Calculated properties

Crystal  Space group  System  Functional  Remark  Result
NbTi2Si3C6  P3m1  In_Ti (site 1 of 2), 1 of 6 replaced  AM05  doubtful: it includes the strain energy of another functional's geometry  substitution energy E_sub 2.20 eV
SnGeSSe3  Cm  sheet, 2 layers  r2SCAN+D3(BJ)  doubtful  valence band maximum below the vacuum level 5.93 eV
RhAu8  I4/mmm  (001) surface, 4.1 Å film  r2SCAN  -  avg. NN distance rNN 2.774 Å; distance between the top and bottom atomic planes of the slab 2.246 Å; separation of the closest pair of atoms 2.739 Å
Pd5Si  Cmcm  neutral Pd vacancy (next to 2 Si), 36-atom cell  HISS  -  DOS near EF (about ±0.4 eV) 0.412 states/eV per atom